When a Ga atom (bonded to 4 O; 3.16 Å from the defect) at an O vacancy (charge +2; the missing O was bonded to 1 In, 1 Ga and 1 Zn; nearest metals Ga at 2.3 Å, In at 2.5 Å, Zn at 2.7 Å, Ga at 2.7 Å and Ga at 3.2 Å) in amorphous InGaZnO4 is calculated with r2SCAN (remark: such values missed their lab check; a learned potential made the glass), the C_Q(⁷¹Ga) is -20.1 MHz and the electric-field-gradient (EFG) asymmetry η is 0.44.